We ran SCAN on monoclinic PtNiAl2 [P21] ((010) biaxial strain, ε = -0.8%) (remark: doubtful) and found that its electronic density of states near the Fermi level (within about 0.2 eV) is 0.189 states/eV per atom.
When rutile HfO2 [P42/mnm] (+3% [110] uniaxial strain) is calculated with HSE06@PBE, the theoretical VBM–CBM gap is 5.71 eV. In the lab, unstrained HfO2 (monoclinic, P21/c) shows a band gap of 5.7 eV.
When monoclinic Ga7SbAs8 [Pm] (in the Ga7AlAs8 lattice) is calculated with r²SCAN, the mean distance to the closest neighbouring atom is 2.427 Å and the average Sb-site bond length (4 nearest neighbors) is 2.741 Å.
We ran PET-OMAD-S (machine-learned potential) on tetragonal Ba2BiSbO6 [P4/mmm] ([001]–[110] shear strain: +1.2%) and found that its energy difference ΔE with respect to the unstrained lattice is 0.324 meV per atom and its shear stress is 0.549 GPa.
When α-Zr [P63/mmc] (+3% biaxial strain in the (10-10) plane) is calculated with PET-OMat-S (machine-learned potential), the energy difference ΔE with respect to the unstrained lattice is 16.79 meV per atom and the average in-plane stress (σxx + σyy)/2 (tensile > 0) is 4.058 GPa.
We ran GGA-PBE on Ba2SnTiO6 [Pmm2] and found that its mean atomic volume is 14.1 Å3/atom.
We ran rev-vdW-DF2 on 1T-NbSe2 (-3% biaxial (0001) strain at constant perpendicular cell length) and found that its min. optical phonon freq. at Γ (imag. as negative) is 148.0 1/cm.
We ran revPBE on Cd2TiMnO6 [P4/mmm] (remark: doubtful) and found that its electronic density of states near the Fermi level (within about 0.2 eV) is 0.071 states/eV per atom and its spin polarization P close to the Fermi level is 49.76 %.
We ran GGA-PBE on rhombohedral NaH6TeO6F [R3] (-0.8% [0001] uniaxial strain) and found that its mean atomic volume is 9.7 Å3/atom.
When cubic LuTbFe4 [F-43m] is calculated with GGA-PBE, the magnetic moment per atom is 0.10 μ_B/atom.
When LaRu3Pb2 [P6/mmm] (at 3 GPa) is calculated with GGA-PBEsol, the magnetic moment per atom is 0.09 μ_B/atom.
We ran MACE-MPA-0 (machine-learned potential) on rhombohedral AgTaO3 [R-3c] and found that its Γ-point frequency of the computational cell's topmost phonon branch is 886.8 1/cm.